We ran harmonic transition-state theory on r2SCAN+rVV10//rev-vdW-DF2 on the surface reaction Co(TMEDA)Cl<sub>2</sub>(ads) + AlI<sub>2</sub>(ads) → Co(TMEDA)Cl(ads) + AlClI<sub>2</sub>(ads) on CoAl(110) with Al/Co termination (tmeda: tetramethylethylenediamine) (remark: the same calculation in rev-vdW-DF2 missed its lab check on barriers; the energy of spin polarization is rev-vdW-DF2's; a bond is so stretched that an adsorbate may be little more than its pieces; may be too high, as its change with spin is borrowed; the barrier may be far too high, as the path may not begin at the reactant's lowest pose; the slab's lower magnetic state isn't used; further bonds break past the saddle) and found that its log10 of the forward rate constant in site⁻¹ s⁻¹ at 200 °C and unit coverages is 2.2, its log10 of the forward rate constant in site⁻¹ s⁻¹ at 300 °C and unit coverages is 3.9 and its log10 of the forward rate constant in site⁻¹ s⁻¹ at 400 °C and unit coverages is 5.2. When the reaction Ru(tmm)(CO)3 → Ru(tmm)(CO)2* + CO* (Ru(tmm)(CO)3 = tricarbonyl(trimethylenemethane)ruthenium) at a full inhibitor layer of acetic acid (bound by AcOH → C2H3O2* + ½ H2; 7.6 per nm²) on bare Ru(0001) (1.57 nm² cell, gas at 10 Pa) is calculated with transition-state theory on r2SCAN+rVV10 (remark: not checked against measurements; a surface atom is drawn up, over an unknown barrier; from a constrained structure, not a true saddle; its electronic state is in doubt; other bonds change too; the final products' energy is unknown; with estimated vibrations), the log10 of the net rate per site in s⁻¹ at 150 °C, ignoring competing reactions is -69.0, the log10 of the net rate per site in s⁻¹ at 250 °C, ignoring competing reactions is -56.1 and the log10 of the net rate per site in s⁻¹ at 350 °C, ignoring competing reactions is -47.2. We ran HSE06 on r2SCAN geometries on an O atom (bonded to 1 In, 1 Ga and 1 Zn at 1.86 to 2.10 Å) in amorphous In-Ga-Zn oxide (In:Ga:Zn = 2:1:2) (defect-free, quenched sample 2) (remark: such values missed their lab check; a learned potential made the glass) and found that its ¹⁷O quadrupolar coupling constant C_Q is 4.51 MHz. We ran ωB97M-V//ωB97X-D3(BJ) on the gas-phase dissociative ionization e⁻ + GaF3(PMe3) → GaF2(PMe3) + F⁺ + 2 e⁻ (remark: not checked against measurements) and found that its thermochemical threshold at 0 K is 23.03 eV.